bare (010) surface of NiSi (space group Pnma, b < a and b < c), surface Ni atom (bonded to 5 Si, and to Ga of the adsorbate; 0.1 Å below the adsorbate-free surface's top heavy atom) beside intact adsorbed GaMe3, coverage 0.89 per nm² by r2SCAN+rVV10 (remark: the thin slab distorts; the surface is metastable, as it has a lower form; at best metastable, as a reacted form is lower) -> minimum bond distance r_min(Ni–Si) 2.29 Å, Ni-Si bond length (max) 2.66 Å, distance from surface Ni to the bonded Ga atom of the adsorbate 2.53 Å